formula  space group  theory  result
orthorhombic CaAg₂F₄  Cmmm  r2SCAN shifted to the HSE06 gap  refractive index n along [100] at λ = 589 nm 1.61; refractive index along the b axis at 589 nm 1.60; c-axis refractive index at 589 nm 1.62
orthorhombic LaCuAsP  Imm2  r2SCAN  mean atomic volume 20.4 A^3/atom
tetragonal Zr₄BiSb  I4mm  r2SCAN  CIE 1976 lightness 74; colour parameter a* 2; CIE 1976 b* coordinate 7; metric chroma C*ab 7
monoclinic Ag₂HgSnTeSe₃  Cm  HSE06  theoretical Eg^dir 0.28 eV; theoretical band gap in the presence of spin-orbit coupling 0.22 eV; theoretical direct band gap with SOC 0.22 eV